Calculated properties

Task: estimate the DFT-PBEsol result for neutral Mo on the Sn site (Mo_Sn) (9-fold site) in MoSn₅ in I4/mcm (24-atom cell).
Answer: density of states within about 0.4 eV of the Fermi energy 0.474 states/eV per atom

Task: estimate the AM05 result for the (101) BaLa₂Zn₃ surface in P4/mmm (14.3 Å film).
Answer: E_vac − EF 1.5 eV

Q: What does DFT (r2SCAN) give for Pt on the W site (Pt_W) in hexagonal tungsten silicide in P6₂22 (1 in 9)?
A: The substitutional energy is 2.2 eV.

Task: estimate the DFT-PBEsol result for the (100) Ti₄CO₅ surface in C2/m (18.3 Å film).
Answer: density of states within about 0.2 eV of the Fermi energy 0.350 states/eV per atom

Task: estimate the r2SCAN+rVV10 result for the (110) surface of Pd5Ag2 in C2/c (9.0 Å film).
Answer: density of states within about 0.2 eV of the Fermi energy 1.253 states/eV per atom

Q: What does DFT-PBEsol give for Ca₃MgCuSe₅ in Imm2 (remark: doubtful: the cell and its end members may not have kept one structure)?
A: The enthalpy of mixing ΔH_mix from the Immm end members Mg₄CuSe₅ and Ca₄CuSe₅ is 27.04 meV per atom.

Q: What does DFT-PBEsol give for the (112̄0) SrNiCu₂ surface in R3̄m (4.1 Å film)?
A: The calculated band gap is 0.0 eV.

Task: estimate the DFT-PBEsol result for Co₂ZnSi in Cmmm (remark: doubtful: it relaxed to a cell whose proportions differ from the given one's by over 8%).
Answer: B0 206 GPa

Task: estimate the PBEsol+DMFT result for Y₂Co₂Ga in P4/mbm.
Answer: largest paramagnetic-state d-shell local moment at long times 0.371 μB and instantaneous d-shell moment (maximum over sites) 1.464 μB

Q: What does r2SCAN+rVV10 give for Pd on the Rh site (Pd_Rh) in ScRhGa₅ in P4/mmm (1 in 4)?
A: The substitutional energy is 0.5 eV.

Task: estimate the hybrid DFT (HSE06) result for the (100) Sn₅SSe₄ surface in C2/m (6.0 Å film).
Answer: calculated minimum direct band gap 1.231 eV

Task: estimate the rev-vdW-DF2 result for the (100) In₃GaAl₂N₆ surface in C2 (5.0 Å film).
Answer: electron affinity χ 4.5 eV

Task: estimate the r2SCAN+SOC result for ZrPtSe₂Te₂ in P3m1.
Answer: density of states within about 0.4 eV of the Fermi energy 0.203 states/eV per atom

Task: estimate the HSE12 result for the (110) V₅Mo₄Rh surface in P4/mmm (4.3 Å film).
Answer: calculated band gap 0.0 eV

Task: estimate the DFT (r2SCAN) result for the (10-10) surface of La3In2Ge in P-3m1 (14.0 Å film).
Answer: E_vac − EF 3.0 eV

Task: estimate the vdW-DF-cx+U+SOC result for EuMgAl3 in F222.
Answer: net magnetization 1.4 μB/atom

Q: What does r2SCAN+rVV10 give for a neutral Cl-site vacancy (V_Cl) in CoCNO₂H₅Cl₂ in C2/c (48-atom cell, from the pure elements)?
A: The defect formation energy is 3.3 eV.

Task: estimate the DFT (r2SCAN) result for Ge substituting for Ga in CuCd2GaS4 in Cm (1 in 4) (remark: doubtful).
Answer: total spin magnetic moment of the cell 0.333 μB and maximum atom-resolved spin moment 0.057 μB

Q: What does PET-OMat-S (machine-learned potential) give for MnFeB₂ in Amm2 (remark: without LO-TO splitting)?
A: The highest optical phonon frequency at Γ is 737 cm⁻¹.

Task: estimate the DFT (LDA) result for the (010) Au₇Ag₅ surface in C2/m (4.3 Å film) (remark: doubtful: it includes the strain energy of another functional's geometry).
Answer: E_surf 1.8 J/m2

Q: What does hybrid DFT (HSE06) give for Ag4In4Se3S5 in P1?
A: The average volume per atom is 26 Å^3/atom.

Q: What does hybrid DFT (HSE06) give for the (100) HfRuPdGa surface in I4̄m2 (10.5 Å film)?
A: The E_vac − EF is 4.1 eV.

Q: What does vdW-DF-cx give for Li₃Ag₃Au₅ in Cm (remark: doubtful: it includes the strain energy of another functional's geometry)?
A: The enthalpy of mixing ΔH_mix from the C2/m end members Li₃Au₈ and Li₃Ag₈ is -31.68 meV per atom.

Task: estimate the DFT (r2SCAN) result for the (100) GaAl₂As₃ surface in Pmn2₁ (10.0 Å film).
Answer: calculated minimum direct band gap 1.486 eV